Task: estimate the HSE06 result for Cu₂NiW (P4mm, no. 99).
Answer: softest optical mode frequency at q = 0 (negative if unstable) 114.2 cm⁻¹

Task: estimate the HSE06 result for La2ScZn (P4mm) (remark: doubtful: it relaxed to a cell whose proportions differ from the given one's by over 8%).
Answer: softest optical mode frequency at q = 0 (negative if unstable) 66.86 cm⁻¹